DFT (PBEsol) run on MnFe2Pd4Ni5 intermetallic (P4mm, #99), -1.2% biaxial strain parallel to (110) finished: unit cell dimension a = 3.708 angstrom, unit cell dimension c = 10.56 angstrom, D_calc = 10.13 g/cm^3, mean NN distance = 2.515 angstrom, min. Fe–1NN distance = 2.412 angstrom, longest Fe–neighbour distance in the first coordination sphere = 2.651 angstrom